[DFT (PBEsol)] ordered MgS0.5Se0.5 (R3m, rhombohedral): calculated band gap = 2.60 eV
[MS2] AuAlF4 (Cmmm, orthorhombic), keeping the AgAlF4 lattice: calculated band gap = 0.61 eV
[HSEsol] TiSnF8, ultrathin sheet: calculated band gap = 6.04 eV
[hybrid DFT (HSE06)] Sc2Ge2Te5 (P-3m1), +1.6% biaxial strain in the (0001) plane, other dimensions held: calculated band gap = 1.11 eV
[DFT (r2SCAN)] CuCrO2 (copper(I) chromite) (C2/m, monoclinic): calculated band gap = 1.86 eV; vs measured: CuCrO2 (R-3m): band gap = 3.2 eV
[hybrid DFT (HSE06)] In3Al3P5As (P3m1, trigonal): calculated band gap = 1.59 eV
[DFT (r2SCAN)] MgZnHgTe3 (Imm2, orthorhombic), biaxially strained by -2% in the (001) plane: calculated band gap = 1.12 eV
[HSE06@PBE] HfZrSiGeO8 (I-4m2, tetragonal), uniaxially strained by -3% along [110]: calculated band gap = 6.64 eV